First-principles data

CCSD(T)//ωB97X-D3(BJ) run on the gas-phase dissociative ionization e⁻ + SnH3Ph → SnH3 + Ph⁺ + 2 e⁻ (remark: not checked against measurements) finished: Eth (thermochemical, 0 K) = 11.60 eV
DD-r2SCAN run on monoclinic IGZO in P2/m, magnesium–oxygen defect pair (Mg_Zn–Oᵢ), cation-ordered structure, lowest-energy configuration for each charge state (remark: not checked against measurements) finished: relaxation volume for q = +1, EF at the VBM = 10.2 Å3, relaxation volume in charge state +1 with the Fermi level at the conduction band minimum = 13.9 Å3
hybrid DFT (HSE06) run on a Si vacancy near the interface of SiO2 on Si(110), 8.6 Å into the Si from interface 1, at a site bonded to 4 Si (remark: one site in one model; this method missed its lab check) finished: isotropic 29Si hyperfine splitting constant of the atom bearing the most spin density, in the -1 charge state = -398.4 MHz
scalar-relativistic r2SCAN run on two-atom system of uncharged Br and Zr in free space, lowest-energy electronic solution found, vs. two non-interacting atoms (remark: not checked against measurements) finished: energy relative to the separated atoms at R = 0.7 Å = 677.0 eV, energy relative to the separated atoms at R = 0.8 Å = 421.0 eV, energy relative to the separated atoms at R = 0.9 Å = 273.3 eV